When LaRhPd(001) surface in Imma (terminated by a half-occupied layer of La, with 2 Pd beneath) is calculated with DFT (r2SCAN), the E_vac − EF is 3.34 eV.

We ran hybrid DFT (HSE06) on a defect pair of a magnesium dopant on a gallium site and a gallium interstitial in monoclinic Ga2O3 (remark: shallow levels aren't counted) and found that its q_max (most positive stable charge) is 2 e and its most negative thermodynamically stable charge state is 0 e.

When BaCo2V2O8(112) surface in I4_1/acd (terminated by a half-occupied layer of O, with O, a half-occupied layer of Ba2O2, V, Co, a half-occupied layer of O and O beneath) is calculated with r2SCAN+U, the γ_surf is 0.79 J m⁻².

When a chlorine dopant on a sulfur site in zinc-blende ZnS is calculated with DFT (r2SCAN) (remark: the host may rearrange around Cl_S(-1); at or just beyond a band edge in HSE06), the trap level Et − Ev (+/−) is 2.84 eV.